Calculated properties

AsCdNdO (P4/nmm) was studied in r2SCAN, where its ΔEf equals -1.9 eV per atom. Within r2SCAN, Fe3Ti2Zn (P-3m1) is found to have a bulk modulus K of 119 GPa.